First-principles data

crystal & symmetry & case & theory & result \\
\hline
Ti$_2$Se$_3$ & P2$_1$/m & (010) slab, 8.8 Å thick & r2SCAN & average nearest-neighbour interatomic distance 2.446 Å; slab thickness between the outermost nuclei 7.878 Å; min. internuclear distance 2.357 Å \\
CdHgSSe & P3m1 & (11-20) surface, 6.4 Å film & r2SCAN & average nearest-neighbour interatomic distance 2.531 Å; slab thickness between the outermost nuclei 4.743 Å; min. internuclear distance 2.453 Å \\
In$_2$Ag$_6$Au$_3$ & - & film with its surfaces parallel to the (001) planes, roughly 10 angstroms thick, using the ordered phase's crystallographic axes, outermost silver atoms replaced by copper & PBEsol & average nearest-neighbour interatomic distance 2.651 Å; thickness excluding van der Waals radii 8.233 Å; d$_{NN}$ between a substituted site and the rest of the film 2.570 Å \\
ZnCo$_2$Y$_3$ & P4/mmm & (110) slab, 7.1 Å thick & PBEsol & average nearest-neighbour interatomic distance 2.768 Å; slab thickness between the outermost nuclei 4.799 Å; min. internuclear distance 2.577 Å \\
Mn3Ga2Al2 & C2/m & (100) surface, 8.1 Å film & r2SCAN & average nearest-neighbour interatomic distance 2.597 Å; slab thickness between the outermost nuclei 7.328 Å; min. internuclear distance 2.549 Å \\
IrBaP & Cmce & (010) slab, 7.7 Å thick & r2SCAN & average nearest-neighbour interatomic distance 2.562 Å; slab thickness between the outermost nuclei 6.462 Å; min. internuclear distance 2.163 Å \\
Mg5Pd4Ni & P4/mmm & (110) surface, 8.5 Å film & r2SCAN & average nearest-neighbour interatomic distance 2.646 Å; slab thickness between the outermost nuclei 6.776 Å; min. internuclear distance 2.480 Å \\
HfSn$_2$F$_8$ & C2/m & 2D slab, number of layers: 1 & rVV10 & average nearest-neighbour interatomic distance 2.068 Å; thickness excluding van der Waals radii 3.125 Å; unit cell dimension a 7.544 Å; cell length b 9.613 Å \\